First-principles data

amorphous InGaZnO$_4$ quenched at 270 K/ps, O atom (bonded to 2 In and 1 Ga; 2.37 Å from the defect) at interstitial H (charge -1; as H on metal; nearest metals Ga at 1.6 Å, Ga at 2.3 Å, In at 2.5 Å, Ga at 3.0 Å and Ga at 3.2 Å)
functional: LAK on r²SCAN geometries
remark: such values missed their lab check; a learned potential made the glass; usually not the lowest form at this charge
nuclear quadrupole coupling constant C_Q of ¹⁷O: 4.45 MHz